First-principles data

r2SCAN+rVV10 predicts that the reaction Mo(CO)6 → MoC6O6* (in which its C bonds to the surface's O) on aminated m-HfO₂(001) with 3.8 bridging NH₂/nm² and 3.8 bridging OH/nm² (1.06 nm² cell) (remark: not checked against measurements; the slab has a lower form) has a reaction energy (from the separated reactants to the adsorbed products) of -0.37 eV.